## gaseous PCl2(NHtBu), name: (tert-butylamino)dichlorophosphine
ωB97X-D3(BJ) results
q_Hirshfeld(P): 0.23 e
minimum Hirshfeld atomic charge q(Cl): -0.16 e
max. Hirshfeld charge on one Cl atom: -0.10 e
Hirshfeld charge on the tert-butylamido ligand: 0.04 e

## gaseous PO(OH), name: hydroxooxophosphorus
ωB97X-D3(BJ) results
q_Hirshfeld(P): 0.40 e
Hirshfeld atomic charge of the terminal O on the P centre: -0.36 e
Hirshfeld charge on the OH ligand: -0.04 e